Task: estimate the DFT (r2SCAN) result for the (11-20) trigonal Bi2AuNi surface [P-3m1, No. 164] (slab: large).
Answer: r²SCAN adsorption energy of H2O -0.29 eV, r²SCAN adsorption energy of NH3 -0.66 eV and r²SCAN relative adsorption energy ΔΔE_ads(H2O − NH3) 0.37 eV

Task: estimate the DFT (r2SCAN) result for the (111) orthorhombic GaNi9Ca2 surface [Cmmm, No. 65].
Answer: surface energy per unit area 1.75 J m⁻²

Q: What does DFT (PBEsol) give for hexagonal Hf4AlN3 [P63/mmc, No. 194]?
A: The magnetic moment is 0.00 μB per atom.

Task: estimate the DFT (r2SCAN) result for the (100) cubic Ga4Fe surface [Im-3m, No. 229] (remark: on (100), O next to Ga, H to Fe).
Answer: r²SCAN barrier height ΔE‡ for dissociating adsorbed H2O 0.46 eV, transition-state energy E_TS for dissociative adsorption of H2O (r²SCAN) -0.065 eV and r2SCAN dissociative adsorption energy of H2O (adjacent fragments) -0.92 eV